{"formula": "Si(100)-(2×1), with one Cl on each dimer atom", "case": "etch step (*Ge)2(*SiCl)SiCl + Cl(g) → (*Ge)(*SiCl)SiCl2 + *Ge• (Cl• breaking the Si-Ge back bond, from the Si side; Ge in place of two of the site's Si neighbours), 1.18 nm² cell", "xc": "r²SCAN+rVV10", "remark": "this method missed its lab check on barriers; its electronic state is in doubt; semilocal DFT tends to lower or remove radicals' barriers; the saddle covers only part of the step; the saddle may be that of another motion", "E_a,rev [eV]": 1.31}
{"formula": "dangling bond of C3≡Si• type near the SiO₂/4H-SiC(112̄0) interface", "case": "0.8 Å into the 4H-SiC from interface 1, total charge 0, reaction: Si-H + H2O → Si-OH + H2", "xc": "RPBE", "remark": "one path at one site in one model; more than one step, with one saddle converged; the products have a lower arrangement; not checked against measurements", "activation energy of the reverse reaction [eV]": 0.30}
{"formula": "hydrogen-terminated germanium (111) with one Ge-H bond per top-layer atom", "case": "etch step (*Ge)GeF3 + HF(g) + NH3(g) → *GeH + GeF4(g) + NH3(g) (HF breaking the last Ge-Ge back bond, with NH3 as the proton's relay; once the site has reacted with 2 HF), 1.25 nm² supercell", "xc": "HSE06-D3(BJ)//r²SCAN+rVV10 with a ωB97M-V cluster correction", "remark": "r2SCAN+rVV10 missed its lab check on barriers; a higher saddle may lie on the way; a lower path may exist; may include the relief of strain in an etched pit; the saddle covers only a later part of the step; the saddle covers only part of the step", "E_a,rev (from adsorbed products) [eV]": 0.86}
{"formula": "clean α-quartz SiO₂(0001) with its dangling bonds closed by Si-O-Si linkages", "case": "reaction SiH(NMe2)3 → SiH(NMe2)2* + NMe2* (dissociative adsorption), 1.44 nm² surface cell", "xc": "r²SCAN+rVV10", "remark": "this method missed its lab check on barriers; another bond may react more easily; may be largely strain", "reverse barrier height [eV]": 0.15}